First-principles data

compound & space group & system & method & remark & result \\
\hline
Cu2ZnGeO4 & I-42d & (001) surface & r2SCAN meta-GGA & - & surface energy 1.0 J m⁻² \\
ordered Hg$_{0.5}$Zn$_{0.5}$Se & Pna2$_1$, orthorhombic & - & r2SCAN+rVV10 & - & total magnetic moment per atom 0.0 μB per atom \\
BeCu$_2$SiTe$_4$ & I$\bar{4}$2m, tetragonal & - & r2SCAN meta-GGA & - & calculated minimum direct energy gap 0.54 eV \\
HgNa$_{14}$ & P4$_2$/mnm, tetragonal & - & r2SCAN meta-GGA & - & modulus of elasticity in shear 3 GPa; Young's modulus E 7 GPa \\
BeZnHgTe$_3$ & Imm2, orthorhombic & - & r2SCAN+rVV10 & - & volume 28 Å³/atom \\
B2 GaNi(110) surface & Pm$\bar{3}$m, cubic & NSP calculation & r2SCAN meta-GGA & - & workfunction 4.8 eV \\
Cs4PdTe2Br2 & Cmmm & - & r2SCAN+rVV10 & - & ΔH$_f$ -1.4 eV/atom \\
KY2AgTe4 & Cmcm & - & r2SCAN+rVV10 & - & bulk modulus B 38 GPa \\
NiCoLi & P$\bar{3}$m1, trigonal & - & r2SCAN meta-GGA & the magnetic order is undecided & largest local moment 1.92 μ_B; μ_0M_s 0.00 T; Fermi-level spin polarization magnitude 0.00 %; energy by which FM order is favored over the best competing order 0.0 meV per magnetic atom \\
Ni2Mn2Th5N9 & I4/mmm & - & r2SCAN+rVV10 & - & volumetric mass density 10.11 g/cm^3; signed distance to the hull of all other phases (positive above) 192 meV per atom; crystal binding energy relative to isolated atoms 6.36 eV/atom; DOS(E$_F$) 0.21 per eV per atom \\
Mo$_2$MgO$_5$ & Cmcm, orthorhombic & - & r2SCAN+U & - & calculated minimum direct energy gap 1.71 eV \\
Ca8As2S5 & C2/m & - & r2SCAN meta-GGA & - & total magnetic moment per atom 0.0 μB per atom \\